DFT results

| Formula | Symmetry | System | Method | Volume [Å³/atom] |
|---|---|---|---|---|
| lanthanum iridium antimonide (LaIrSb) | #109 | - | r2SCAN | 25.2 |
| hafnium boride (Hf₂B) | #160 | - | HISS | 16.3 |
| Fe-Au-Rh compound FeAu₂Rh | #119 | at 4 GPa | vdW-DF2 | 17.1 |
| strontium magnesium nitride (SrMg₂N₂) | #164 | +1% biaxial strain in the (0001) plane | PBEsol | 14.4 |